| Compound | Space group | System | Theory | Result |
|---|---|---|---|---|
| Hf2TiVO8 | Pmm2, orthorhombic | - | r2SCAN meta-GGA | longest distance from Hf to its first shell of neighbours 2.191 Å |
| BaHfSb2O8 | C2/m, monoclinic | -0.75% biaxial strain in the (001) plane | HSE06 hybrid DFT | longest distance from Hf to its first shell of neighbours 2.082 Å; strain normal to the (001) plane 0.477 % |